DFT results

Compound & Space group & Method & net magnetization [μB per atom] \\
\hline
MnF3 & C2/c & r²SCAN+U+rVV10 & 1.00 \\